{"compound": "B₆P₅As", "space_group": "Cm", "system": "C-for-P substitution (site 4 of 5), sublattice concentration 1/15", "method": "GGA-PBEsol", "remark": "doubtful", "energy of substitution [eV]": 2.23}
{"compound": "diamond cubic Si", "space_group": "Fd3̄m", "expt.": "longitudinal speed of sound 9 km/s (anisotropic), transverse speed of sound 5.41 km/s, Debye temperature 625 K (diamond, mean value)", "method": "PET-OMat-S (machine-learned potential)", "v_L (polycrystal) [km/s]": 8.523, "polycrystalline shear wave velocity [km/s]": 5.110, "Debye temperature (elastic) [K]": 615.8}
{"compound": "galena (PbS)", "system": "neutral O interstitial, 32-atom supercell", "expt.": "undoped PbS (galena, Fm-3m): band gap 0.4 eV", "method": "GGA-PBEsol", "calculated largest spacing between adjacent energy levels near the Fermi level [eV]": 0.271, "calculated gap between the highest occupied and lowest unoccupied levels [eV]": 0.271}
{"compound": "TiO2", "space_group": "Pnma", "system": "(001) surface, 4.5 Å film", "expt.": "TiO2 (rutile, P42/mnm): mean surface energy 2.2 J/m² (anhydrous surface)", "method": "PET-MAD-S 1.6 (machine-learned potential)", "surface energy per unit area [J/m²]": 0.83}
{"compound": "MoN", "space_group": "Amm2", "system": "Nb-for-Mo substitution, -3% biaxial strain in the (101̄0) plane, 1/16 doping", "method": "PET-OMat-S (machine-learned potential)", "energy of substitution [eV]": -1.28}
{"compound": "Au₃CuSn₄", "space_group": "C2/m", "method": "GGA-PBEsol", "cell volume per atom [Å³/atom]": 21.5}
{"compound": "AlAs", "system": "(110) surface slab, thickness of about 8 Å, with substitution of the outermost As by Sb", "method": "HSE", "calculated energy band gap [eV]": 1.15}
{"compound": "rhombohedral Bi", "space_group": "R-3m", "system": "(11-20) surface, 6.9 Å film", "method": "GGA-PBE", "electron affinity (EA) [eV]": 4.27}